- AuCu$_4$In [P3m1]: r2SCAN+SOC E$_f$ 0.17 eV atom⁻¹